Computed values

V4IrAu (P4/mmm) by DFT-HSE06 -> lowest optical phonon at the zone centre (negative if imaginary) -318.9 cm⁻¹
C54 TiGe2 (Fddd) by WC -> calculated band gap 0.00 eV; vs experiment: band gap 0 eV (metallic, no gap)
TlTa<sub>3</sub> (P4/mmm) by DFT-HSE06 (remark: without LO-TO splitting) -> top optical phonon 186 cm-1
Nd3SnN (Pm-3m) by AM05+U+SOC -> density of states within about 0.2 eV of the Fermi level 0.590 states/eV per atom, largest spin moment on one atom 2.901 μB, largest orbital moment on one atom, in size 3.088 μB
TiSi2C3 (P63mc), +1% uniaxial strain along [0001] by PET-MAD-S 1.6 (machine-learned potential) -> mean lattice thermal conductivity at 300 K 155.8 W/(m K), lattice thermal conductivity across the c axis at 300 K 191.0 W/(m K), lattice thermal conductivity along the c axis at 300 K 85.43 W/(m K), mean lattice thermal conductivity at 300 K with a single isotope of each element 177.8 W/(m K)
MnRu2Ga (R-3m) by CHGNet 0.3.0 (machine-learned potential) -> volume 13.5 Å³/atom
InHg<sub>2</sub>AgS<sub>4</sub> (I-42m), +1% [001] uniaxial strain by DFT-PBEsol -> calculated band gap 0.00 eV
Ni3PtAu4 (R-3m) by DFT-PBEsol -> density of states within about 0.4 eV of the Fermi level 1.276 states/eV per atom, spin polarisation near the Fermi level -34.24 %, shear modulus (Hill average) 57.77 GPa, Young's modulus (Hill average) 158.2 GPa, elastic constant C11 283.6 GPa, elastic constant C12 169.0 GPa
RhLu<sub>2</sub>MgO<sub>6</sub> (R-3) by DFT-HSE06 -> largest spin moment on one atom 0.632 μB
TaLaBa<sub>2</sub>O<sub>6</sub> (C2/m), -2% isotropic strain within the (001) plane by DFT-r2SCAN -> lattice constant a 10.32 Å, lattice constant b 5.973 Å, lattice constant c 6.207 Å, density 7.225 g/cm³, mean distance to the nearest neighbour 2.182 Å, shortest distance from O to its first shell of neighbours 1.993 Å
BiGaO3 (Cm), -1% biaxial strain in the (001) plane by HSE06+BSE -> refractive index at 589 nm with excitons 2.408
Al<sub>4</sub>P<sub>2</sub>BiSb (P-4m2) by HISS -> volume 24.8 Å³/atom
In<sub>2</sub>SnAu (Pm) by DFT-HSE06 (remark: doubtful: it relaxed to a cell whose proportions differ from the given one's by over 8%) -> density of states within about 0.2 eV of the Fermi level 0.307 states/eV per atom, mean Fermi velocity 8.881 10⁵ m/s
Mg<sub>3</sub>BaTe<sub>4</sub> (Pm-3m) by MACE-MPA-0 (machine-learned potential) -> energy of formation -0.87 eV/atom
Bi<sub>2</sub>BeK<sub>2</sub>Cs<sub>2</sub> (R-3m) by PET-MAD-S 1.6 (machine-learned potential) -> volume 48.5 Å³/atom
Al<sub>3</sub>InN<sub>3</sub>P (Pm), -0.75% isotropic strain within the (001) plane by DFT-r2SCAN -> energy relative to the unstrained cell 1.560 meV/atom, mean in-plane stress, positive in tension -2.298 GPa